Simulation summary

* MgZr8 (Cmcm), (010) surface: r2SCAN meta-GGA surface energy 1.64 J/m2
* Ba7SrTi8O24 (I4mm), interstitial F: the study of a defect (r2SCAN, against HSE06's band edges) defect's formation energy in mid-gap, under the growth that favours it 2.82 eV, interstitial's formation energy in mid-gap, from its element -0.54 eV
* LaCuW₂O₈ (P1̄, #2), (100) surface plane: r2SCAN meta-GGA ionization energy 4.87 eV
* Cu₄HfTe₄ (R3m, #160): r2SCAN+rVV10 density 7.36 g/cm³, energy above competing phases 51 meV/atom, cohesive energy 4.03 eV/atom
* Ag₃SbS₄ (Pmn2₁, #31): HSEsol computed band gap 1.17 eV
* Ba2SiSe2S2 (P21/m): an estimate of Ce³⁺'s light (r2SCAN+U ΔSCF and a learned potential's force constants) estimated Stokes shift of Ce³⁺ 0.09 eV, estimated width of each of Ce³⁺'s two emission bands at 300 K 118 meV
* La₂MgMnO₆ (R3̄, #148): r2SCAN meta-GGA largest atomic moment 2.47 μB, magnetisation 0.00 T, lead of parallel spins over the best other order -6 meV per magnetic atom
* α-Li₃AlH₆: derived from HSE06, and from the study of self-trapping (r2SCAN, with the carrier's self-interaction removed) computed band gap less the depth of the self-trapped hole's level 3.77 eV